First-principles data

bare Ru(0001), reaction HfCp2Me2 → C12H15Hf* + H* (by C-H scission; HfCp2Me2 = bis(cyclopentadienyl)dimethylhafnium) at a full inhibitor layer of bis(dimethylamino)dimethylsilane (bound by SiMe2(NMe2)2 → SiC6H17N2* + ½ H2; 1.9 per nm²), less one molecule per cell,, 1.57 nm² cell / optB88-vdW//r2SCAN+rVV10 (remark: not checked against measurements) / transition-state energy referenced to the reactants at infinite separation: -0.78 eV / Ea from the adsorbed state: 0.44 eV / inhibitor-induced shift in transition-state energy (inhibited minus uninhibited surface, each at its best site): 0.19 eV / ΔE, separated reactants → adsorbed products: -1.55 eV
bare Cu(111), reaction [C8H17O3P]H* + HfCp(NMe2)3 → [C8H17O3P]Hf(C5H5)(NMe2)2* + HNMe2 (HfCp(NMe2)3 = (cyclopentadienyl)tris(dimethylamido)hafnium) at a full inhibitor layer of octylphosphonic acid (bound by OctPO3H2 → PC8H18O3* + ½ H2; 5.4 per nm²), less one molecule per cell,, 1.48 nm² cell, gas at 10 Pa / transition-state theory on r2SCAN+rVV10 (remark: not checked against measurements; a structure isn't fully relaxed; from a constrained structure, not a true saddle; the reference layer relaxed to a lower form; the top may be a constrained point on the way into the layer; with estimated vibrations) / Arrhenius activation energy for reaction from the adsorbed state (250 °C): 3.63 eV / log10 A (s⁻¹), reaction from the adsorbed state, 250 °C: 12.7 / base-10 logarithm of the unimolecular rate constant from the adsorbed state in s⁻¹ at 250 °C: -22.2 / log10 of the fraction of impinging molecules that react at 250 °C: -36.6
a-HfO2 (6.7 OH/nm²), octylphosphonic acid adsorbed, 2.39 nm² cell / ωB97M-V//r2SCAN+rVV10 (remark: not checked against measurements; one patch of a glass that a learned potential made) / E_ads of the molecule (negative = bound): -2.33 eV
TiN (100), bare, reaction [C3H3N2]* + Ru(tmm)(CO)3 → [C3H3N2]Ru(tmm)(CO)2* + CO (Ru(tmm)(CO)3 = tricarbonyl(trimethylenemethane)ruthenium) at a full inhibitor layer of imidazole (bound by imidazole → C3H3N2* + ½ H2; 3.9 per nm²), 1.78 nm² cell, gas at 10 Pa / transition-state theory on optB88-vdW//r2SCAN+rVV10 (remark: not checked against measurements; a higher saddle may lie on the way; from a constrained structure, not a true saddle; its electronic state is in doubt; other bonds change too; the top may be a constrained point on the way into the layer; with estimated vibrations) / log10 of net reaction events per site per second at 150 °C, disregarding competing reactions: -10.8 / log10 of net reaction events per site per second at 250 °C, disregarding competing reactions: -9.2 / log10 of net reaction events per site per second at 350 °C, disregarding competing reactions: -8.1
bare W(110), reaction [C4H9S]* + MoF6 → F* + [C4H9S]MoF5* at a full inhibitor layer of butanethiol (bound by BuSH → C4H9S* + ½ H2; 6.1 per nm²), 1.48 nm² cell / optB88-vdW//r2SCAN+rVV10 (remark: not checked against measurements) / ΔE, separated reactants → adsorbed products: -0.16 eV / overall energy change of reaction from isolated reactants to isolated products: 1.80 eV
adsorbate-free Mo(110) paired with GaN(0001) bearing one OH or H2O on each surface Ga atom in a 3:1 ratio, initial uptake of MoF6 with no inhibitor, precursor at 10 Pa / transition-state theory on r2SCAN+rVV10 (no better than guessing on published processes) (remark: this method missed its lab check on sticking probabilities; first steps on ideal surfaces, not a film's selectivity; the slab has a lower form; this approach missed its lab check on selectivity; uptake on GaN may be too high; uptake on Mo(110) may be too high) / log10 of the uptake rate ratio of Mo(110) to GaN at 250 °C: 0.0 / log10 of the uptake rate ratio of Mo(110) to GaN at 400 °C: 0.0 / log10 of the uptake rate ratio of Mo(110) to GaN at 550 °C: 0.0
Si(100)-(2×1), with one H on each dimer atom, carrying the product of Ru(PhEt)(Et-chd) → Ru(PhEt)* + Et-chd, reaction RuH(PhEt)* + H2 → RuH(H2)* + PhEt, 1.18 nm² cell / optB88-vdW//r2SCAN+rVV10 (remark: not checked against measurements; the precursor's own reaction is doubtful) / overall energy change of reaction from isolated reactants to isolated products: 1.76 eV
amorphous Si3N4 with 4.3 NH2 and 4.3 NH per 100 Å² of surface, bis(ethylcyclopentadienyl)ruthenium adsorbed on a full inhibitor layer of octylphosphonic acid (bound by OctPO3H2 + NH2* → PC8H18O3* + NH3; 4.3 per nm²), 1.16 nm² cell / transition-state theory on optB88-vdW//r2SCAN+rVV10 (remark: not checked against measurements; one patch of a glass that a learned potential made; the slab has a lower form; with estimated vibrations) / log10 of the rate constant for non-dissociative desorption in s⁻¹ at 150 °C: 9.8 / log10 of the rate constant for non-dissociative desorption in s⁻¹ at 250 °C: 11.4 / log10 of the rate constant for non-dissociative desorption in s⁻¹ at 350 °C: 12.5
OCH3-covered SiO2(101) in the α-cristobalite phase with an areal density of 4.9 OCH3/nm², reaction OMe* + HfCl4 → Cl* + HfCl3(OMe), 1.63 nm² cell / HSE06-D3(BJ)//r2SCAN+rVV10 (remark: not checked against measurements) / ΔE, separated reactants → adsorbed products: 0.06 eV / overall energy change of reaction from isolated reactants to isolated products: 0.32 eV / product desorption energy: 0.26 eV
bare WC(0001), ending in W, inhibitor layer of (dimethylamino)trimethylsilane (bound by SiMe3(NMe2) → SiC4H12N* + CH3*), 0.88 nm² cell / r2SCAN+rVV10 (remark: this method missed its lab check on layers' densities and losses; another form of the layer is likelier; sensitive to the site; this form may be reached only by further steps) / saturation coverage θ_sat (filled until no sites remain or further molecules gain over 1.0 eV less than the first): 1.1 molecules per nm²
disordered RuO2 layer on Ru(0001), with 3.8 OH per nm² (a model of ruthenium's native oxide), tris(acetylacetonato)ruthenium adsorbed, 1.57 nm² cell / transition-state theory on rev-vdW-DF2//r2SCAN+rVV10 (remark: not checked against measurements; its electronic state is in doubt; one patch of a glass that a learned potential made) / activation energy for molecular desorption from the Arrhenius equation at 250 °C: 1.31 eV / log10 of the rate constant for non-dissociative desorption in s⁻¹ at 150 °C: 5.7 / log10 of the rate constant for non-dissociative desorption in s⁻¹ at 250 °C: 8.7 / log10 of the rate constant for non-dissociative desorption in s⁻¹ at 350 °C: 10.7 / log10 of the rate constant for non-dissociative desorption in s⁻¹ at 450 °C: 12.2
pristine Si–Co–Si trilayer-terminated CoSi2(111), reaction [C4H9S]* + Hf(NMe2)4 → NMe2* + [C4H9S]Hf(NMe2)3 (Hf(NMe2)4 = tetrakis(dimethylamido)hafnium) at a full inhibitor layer of butanethiol (bound by BuSH → C4H9S* + H*; 3.6 per nm²), less one molecule per cell,, 1.10 nm² cell, gas at 10 Pa / transition-state theory on r2SCAN+rVV10 (remark: not checked against measurements; with estimated vibrations) / log10 of net reaction events per site per second at 150 °C, disregarding competing reactions: -12.2 / log10 of net reaction events per site per second at 250 °C, disregarding competing reactions: -11.4 / log10 of net reaction events per site per second at 350 °C, disregarding competing reactions: -10.8
bare platinum(111), reaction C6H9* + H2O → hexyne + OH* at a full inhibitor layer of 3-hexyne (bound by hexyne → C6H9* + ½ H2; 3.0 per nm²), 1.67 nm² cell, gas at 10 Pa / transition-state theory on rev-vdW-DF2//r2SCAN+rVV10 (remark: r2SCAN+rVV10 missed its lab check on layers' densities and losses; the loss may only thin the layer) / log10 of net reaction events per site per second at 150 °C, disregarding competing reactions: -17.6 / log10 of net reaction events per site per second at 250 °C, disregarding competing reactions: -13.3 / log10 of net reaction events per site per second at 350 °C, disregarding competing reactions: -11.0 / log10 of net reaction events per site per second at 450 °C, disregarding competing reactions: -9.3
bare TiSi2 (C54) (001), reaction C5H7O2* + H2O → Hacac + OH* at a full inhibitor layer of acetylacetone (enol) (bound by Hacac → C5H7O2* + H*; 2.6 per nm²), 1.57 nm² cell / r2SCAN+rVV10 (remark: this method missed its lab check on layers' densities and losses; a structure isn't fully relaxed; the slab has a lower form) / ΔE, separated reactants → adsorbed products: -0.30 eV / product desorption energy: 1.62 eV
bare molybdenum(110), reaction [C6H6N]* + MoF6 → F* + [C6H6N]MoF5* at a full inhibitor layer of aniline (bound by aniline → C6H6N* + ½ H2; 2.6 per nm²), 1.54 nm² cell, gas at 10 Pa / transition-state theory on r2SCAN+rVV10 (remark: not checked against measurements; each molecule is taken to wait as the bound ion; the adsorbed precursor is ionized, so this holds only at about one per cell; the product can fall back, so it assumes a further step that takes 1 s; with estimated vibrations) / log10 of net reaction events per site per second at 250 °C, disregarding competing reactions: -4.3 / log10 of net reaction events per site per second at 400 °C, disregarding competing reactions: -3.6 / log10 of net reaction events per site per second at 550 °C, disregarding competing reactions: -3.1
a-Al2O3 (7.2 OH/nm²), reaction O-H* + MoO2(acac)2 → O-MoO2(acac)* + Hacac (MoO2(acac)2 = bis(acetylacetonato)dioxomolybdenum) at a full inhibitor layer of acetic acid (bound by AcOH + OH* → C2H3O2* + H2O; 5.4 per nm²), 1.11 nm² cell / r2SCAN+rVV10 (remark: one patch of a glass that a learned potential made; the inhibitors move aside, over an unknown barrier; the reference layer relaxed to a lower form; the slab has a lower form) / smaller reactive H-O separation at the transition state: 0.98 Å / larger reactive H-O separation at the transition state: 1.65 Å / shortest reacting Mo–O distance at the TS (of 3): 2.14 Å / rTS(Mo–O), longest of 3 reacting contacts: 2.87 Å